First-principles data

O vacancy near the SiO2 interface on the polar faces of 4H-SiC (model 3), a-SiO2, 2.7 Å from interface 1 with the Si-terminated (0001) face of 4H-SiC, 2-Si-bonded site; TASK (remark: one site in one model; one charge is only metastable; the same calculation in HSE06 missed its lab check); E(+1/0) − EV in terms of the 4H-SiC valence band edge: -0.43 eV